Computed values

crystal & system & theory & remark & result \\
\hline
clean TiN(100) surface & reaction Mo(NtBu)2(NMe2)2 → Mo(NtBu)2(NMe2)* + NMe2* (Mo(NtBu)2(NMe2)2 = bis(tert-butylimido)bis(dimethylamido)molybdenum) at a full inhibitor layer of acetylacetone (enol) (bound by Hacac → C5H7O2* + ½ H2; 3.4 per nm²), less one molecule per cell,, lateral cell area 1.78 nm², under 10 Pa of gas & transition-state theory on r2SCAN+rVV10 & not checked against measurements; an unconfirmed saddle; with estimated vibrations & Arrhenius activation energy for reaction from the adsorbed state (250 °C) 2.38 eV; log10(A / s⁻¹) for the reaction from the adsorbed state at 250 °C 8.6; lg(k/s⁻¹) for the reaction starting from the adsorbed state, 250 °C -14.3; log10 of the reactive sticking probability at 250 °C -27.1 \\
a-Si$_3$N$_4$ slab terminated by NH$_2$ (4.3 nm⁻²) and NH (4.3 nm⁻²) & reaction N-H* + WF6 → N-WF5* + HF, lateral cell area 1.16 nm², under 10 Pa of gas & transition-state theory on r2SCAN+rVV10 & this method missed its lab check on sticking probabilities; its edge-sharing tetrahedra may be unusually reactive; one patch of a glass that a learned potential made; the adsorbed molecule has a nearly broken bond; the saddle may be that of another motion; the slab has a lower form & Arrhenius activation energy for reaction from the adsorbed state (250 °C) 0.86 eV; log10(A / s⁻¹) for the reaction from the adsorbed state at 250 °C 15.9; lg(k/s⁻¹) for the reaction starting from the adsorbed state, 250 °C 7.6 \\
a-SiO$_2$ slab with 4.1 surface OH per nm² & reaction O-H* + Ru(tmm)(CO)3 → O-Ru(CO)3(tmm·H)* (Ru(tmm)(CO)3 = tricarbonyl(trimethylenemethane)ruthenium) at a full inhibitor layer of 2,2,6,6-tetramethyl-3,5-heptanedione (enol) (bound by Hthd + OH* → C11H19O2* + H2O; 1.4 per nm²), less one molecule per cell,, lateral cell area 1.45 nm², under 10 Pa of gas & transition-state theory on r2SCAN+rVV10 & not checked against measurements; one patch of a glass that a learned potential made; the slab has a lower form; with estimated vibrations & Arrhenius activation energy for reaction from the adsorbed state (250 °C) 1.01 eV; log10(A / s⁻¹) for the reaction from the adsorbed state at 250 °C 12.1; lg(k/s⁻¹) for the reaction starting from the adsorbed state, 250 °C 2.4; log10 of the reverse rate constant in s⁻¹ at 250 °C 2.1; log10 of the site-normalized forward reaction rate in s⁻¹ at 250 °C, treating the reaction as irreversible -4.2 \\
clean Cu(110) & reaction [C4H9S]* + Hf(NMe2)4 → NMe2* + [C4H9S]Hf(NMe2)3 (Hf(NMe2)4 = tetrakis(dimethylamido)hafnium) at a full inhibitor layer of butanethiol (bound by BuSH → C4H9S* + ½ H2; 5.6 per nm²), lateral cell area 1.08 nm², under 10 Pa of gas & transition-state theory on rev-vdW-DF2//r2SCAN+rVV10 & not checked against measurements; a structure isn't fully relaxed; a surface atom is drawn up, over an unknown barrier; an inhibitor lifts off the surface, over an unknown barrier; from a constrained structure, not a true saddle; includes a rearrangement of the surface; the top may be a constrained point on the way into the layer; with estimated vibrations & Arrhenius activation energy for reaction from the adsorbed state (250 °C) 2.48 eV; lg(k/s⁻¹) for the reaction starting from the adsorbed state, 250 °C -14.0; log10 of the reactive sticking probability at 250 °C -29.7 \\
bare Ru(0001) & reaction Hf(NMe2)4 → C8H23HfN4* + H* (by C-H scission; Hf(NMe2)4 = tetrakis(dimethylamido)hafnium) at a full inhibitor layer of ethanethiol (bound by EtSH → C2H5S* + ½ H2; 6.3 per nm²), less one molecule per cell,, 1.57 nm² cell, gas at 10 Pa & transition-state theory on r2SCAN+rVV10 & not checked against measurements; with estimated vibrations & Arrhenius activation energy for reaction from the adsorbed state (250 °C) 1.50 eV; log10(A / s⁻¹) for the reaction from the adsorbed state at 250 °C 8.6; lg(k/s⁻¹) for the reaction starting from the adsorbed state, 250 °C -5.9; log10 of the reactive sticking probability at 250 °C -19.7 \\
a-HfO$_2$ slab with 6.7 surface OH per nm² & reaction [C2H3O2]* + Ru(tmm)(CO)3 → [C2H3O2]Ru(tmm)(CO)2* + CO (Ru(tmm)(CO)3 = tricarbonyl(trimethylenemethane)ruthenium) at a full inhibitor layer of acetic acid (bound by AcOH + OH* → C2H3O2* + H2O; 6.7 per nm²), less one molecule per cell,, lateral cell area 1.19 nm², under 10 Pa of gas & transition-state theory on r2SCAN+rVV10 & not checked against measurements; an unconfirmed saddle; one patch of a glass that a learned potential made; with estimated vibrations & Arrhenius activation energy for reaction from the adsorbed state (250 °C) 1.77 eV; log10(A / s⁻¹) for the reaction from the adsorbed state at 250 °C 13.2; lg(k/s⁻¹) for the reaction starting from the adsorbed state, 250 °C -3.8; log10 of the reverse rate constant in s⁻¹ at 250 °C 6.0; log10 of the reactive sticking probability at 250 °C -17.5 \\
bare Mo(110) & reaction Hf(NEtMe)4 → C12H31HfN4* + H* (by C-H scission; Hf(NEtMe)4 = tetrakis(ethylmethylamido)hafnium), 1.12 nm² cell, gas at 10 Pa & transition-state theory on optB88-vdW//r2SCAN+rVV10 & r2SCAN+rVV10 missed its lab check on sticking probabilities; crowded by its periodic images & Arrhenius activation energy for reaction from the adsorbed state (250 °C) 0.38 eV; lg(k/s⁻¹) for the reaction starting from the adsorbed state, 250 °C 9.7; log10 of the reverse rate constant in s⁻¹ at 250 °C 5.2; log10 of the reactive sticking probability at 250 °C 0.0 \\
amorphous Ta2O5 with 4.7 OH per nm² & reaction [C2H3O2]H* + HfCl4 → [C2H3O2]HfCl3* + HCl at a full inhibitor layer of acetic acid (bound by AcOH + OH* → C2H3O2* + H2O; 3.9 per nm²), 1.27 nm² cell, gas at 10 Pa & transition-state theory on ωB97M-V//r2SCAN+rVV10 & not checked against measurements; an unconfirmed saddle; one patch of a glass that a learned potential made; the slab has a lower form; with estimated vibrations & Arrhenius activation energy for reaction from the adsorbed state (250 °C) 1.45 eV; lg(k/s⁻¹) for the reaction starting from the adsorbed state, 250 °C -0.9; log10 of the reverse rate constant in s⁻¹ at 250 °C 8.4; log10 of the reactive sticking probability at 250 °C -0.1 \\
Si(100)-(2×1), with one NH2 and one H on each dimer, and every NH2 on the same side of the row & reaction NH2* + aniline → NHPh* + NH3, 1.18 nm² cell, gas at 10 Pa & transition-state theory on ωB97M-V//r2SCAN+rVV10 & r2SCAN+rVV10 missed its lab check on sticking probabilities; with estimated vibrations & Arrhenius activation energy for reaction from the adsorbed state (250 °C) 1.53 eV; lg(k/s⁻¹) for the reaction starting from the adsorbed state, 250 °C -3.4; log10 of the reverse rate constant in s⁻¹ at 250 °C -2.6; log10 of the reactive sticking probability at 250 °C -14.8 \\
a-Al$_2$O$_3$ slab with 7.2 surface OH per nm² & reaction O-H* + SiH3Me → O-SiH2Me* + H2 (SiH3Me = methylsilane), lateral cell area 1.11 nm², under 10 Pa of gas & transition-state theory on ωB97M-V//r2SCAN+rVV10 & r2SCAN+rVV10 missed its lab check on sticking probabilities; a higher saddle may lie on the way; includes a surface proton's move; one patch of a glass that a learned potential made; other bonds change too; the slab has a lower form & Arrhenius activation energy for reaction from the adsorbed state (250 °C) 0.87 eV; lg(k/s⁻¹) for the reaction starting from the adsorbed state, 250 °C 2.1 \\
clean W(110) & reaction Ru(tmm)(CO)3 → C7H5O3Ru* + H* (by C-H scission; Ru(tmm)(CO)3 = tricarbonyl(trimethylenemethane)ruthenium) at a full inhibitor layer of ethanol (bound by EtOH → C2H5O* + ½ H2; 6.7 per nm²), lateral cell area 1.48 nm², under 10 Pa of gas & transition-state theory on r2SCAN+rVV10 & not checked against measurements; from a constrained structure, not a true saddle; the inhibitors move aside, over an unknown barrier; the top may be a constrained point on the way into the layer; with estimated vibrations & Arrhenius activation energy for reaction from the adsorbed state (250 °C) 3.51 eV; log10(A / s⁻¹) for the reaction from the adsorbed state at 250 °C 9.8; lg(k/s⁻¹) for the reaction starting from the adsorbed state, 250 °C -23.9; log10 of the reverse rate constant in s⁻¹ at 250 °C -6.2; log10 of the reactive sticking probability at 250 °C -38.6 \\
wurtzite CoO(0001) with 5.7 bridging OH per nm² (a model of native cobalt oxide) & reaction Ru(EtCp)2 → C14H17Ru* + H* (by C-H scission, and then H2O leaves to the gas, taking the surface's OH with it; Ru(EtCp)2 = bis(ethylcyclopentadienyl)ruthenium), lateral cell area 1.40 nm², under 10 Pa of gas & transition-state theory on optB88-vdW//r2SCAN+rVV10 & r2SCAN+rVV10 missed its lab check on sticking probabilities; an approximate top, which may be no true saddle; other bonds change too; this method nearly closes the oxide's gap & Arrhenius activation energy for reaction from the adsorbed state (250 °C) 0.78 eV; lg(k/s⁻¹) for the reaction starting from the adsorbed state, 250 °C 5.3; log10 of the reverse rate constant in s⁻¹ at 250 °C 8.3; log10 of the reactive sticking probability at 250 °C -3.8 \\
amorphous WO3 with 4.1 OH per nm² (a model of tungsten's native oxide), carrying the product of O-H* + Ru(EtCp)2 → O-Ru(EtCp)* + EtCpH & reaction Ru(EtCp)* + H2 → RuH(EtCp)* + H* (with that H on an atom that held the fragment), lateral cell area 1.46 nm², under 10 Pa of gas & transition-state theory on rev-vdW-DF2//r2SCAN+rVV10 & not checked against measurements; may be too low, as electrons probably enter the slab's coarsely sampled conduction band; one patch of a glass that a learned potential made & Arrhenius activation energy for reaction from the adsorbed state (250 °C) 1.16 eV; lg(k/s⁻¹) for the reaction starting from the adsorbed state, 250 °C 1.9; log10 of the reverse rate constant in s⁻¹ at 250 °C 9.5; log10 of the site-normalized forward reaction rate in s⁻¹ at 250 °C, treating the reaction as irreversible -5.9 \\
AlN(0001), with NH2 on three in four of the top Al atoms and NH3 on the rest & reaction Hacac → C5H7O2* + H* (Hacac = acetylacetone (enol)), 1.00 nm² cell, gas at 10 Pa & transition-state theory on optB88-vdW//r2SCAN+rVV10 & r2SCAN+rVV10 missed its lab check on sticking probabilities; from a constrained structure, not a true saddle; the polar slab has an unscreened field; with estimated vibrations & Arrhenius activation energy for reaction from the adsorbed state (250 °C) 0.63 eV; lg(k/s⁻¹) for the reaction starting from the adsorbed state, 250 °C 6.7; log10 of the reverse rate constant in s⁻¹ at 250 °C 7.6; log10 of the site-normalized forward reaction rate in s⁻¹ at 250 °C, treating the reaction as irreversible 0.1 \\